Compound & Symmetry & Case & Functional & Remark & Result & experiment \\
\hline
hexagonal TiB2 & - & point defect Lu_Ti, 1 in 8 & revTPSS & - & electronic DOS in a window of about ±0.4 eV centered on the Fermi energy 0.136 states/eV per atom & - \\
triclinic Cu4Sr3BaO6 & P1 & - & optB88-vdW & doubtful: it includes the strain energy of another functional's geometry & E_f -1.97 eV/atom & - \\
CaCu2As2 & P-3m1 & - & DFT-LDA & - & electronic DOS in a window of about ±0.4 eV centered on the Fermi energy 0.639 states/eV per atom & - \\
orthorhombic Nb6TaHf & Amm2 & point defect Ta_Nb^{0} (site 2 of 4), 32-atom cell, from the pure elements & r2SCAN meta-GGA & - & formation enthalpy 0.04 eV & - \\
monoclinic Al6Co5Ru & C2/m & point defect Ir_Co (site 1 of 3), 1 in 15 & r2SCAN+rVV10 & - & electronic DOS in a window of about ±0.4 eV centered on the Fermi energy 0.258 states/eV per atom & - \\
orthorhombic Al5Ru6W(010) & Cmmm & 6.3 Å film & WC & - & E_vac − E_F 4.56 eV & - \\
α-quartz SiO2 & P3221 & Na substituting for Si, 11.1% Na & GW (G0W0@r2SCAN) & doubtful: the cells may differ in a second way, such as a distortion that only some of them made, so their differences needn't come from the stated change & calculated maximum bandgap in the neighbourhood of the Fermi energy 4.331 eV; calculated electronic gap between occupied and empty levels 4.331 eV & undoped SiO2 (quartz, P3121): band gap 9.0 eV (approximate) \\
monoclinic Pb6Se2SBr6 & C2/m & - & r2SCAN+rVV10 & - & ρ 6.577 g/cm^3; avg. NN distance r_NN 3.031 angstrom; unit-cell parameter a 7.518 angstrom; lattice constant b 13.02 angstrom; c 10.18 angstrom; ∠(a, c) of the conventional cell 104.3 degrees & - \\
alpha-CdP2 & - & point defect Mn_P (site 2 of 2), 1 in 16 & r2SCAN+rVV10 & - & M_tot per cell 4 μ_B; largest local spin magnetic moment μ_spin 3.690 μ_B & - \\
tetragonal Zr12HfMg3 & P4/mmm & point defect v_Zr^{0} (site 2 of 5), 32-atom cell, from the pure elements & PET-OMat-S (machine-learned potential) & - & formation enthalpy 2.42 eV & - \\
CsKNiC4N4 & C2/c & neutral N vacancy (site 1 of 2), 44-atom cell, from the pure elements & DFT (PBEsol) & - & formation enthalpy 3.26 eV & - \\
tetragonal In4IrCu & P4/mmm & - & PET-MAD-S 1.6 (machine-learned potential) & - & atomic volume 21.2 A^3/atom & - \\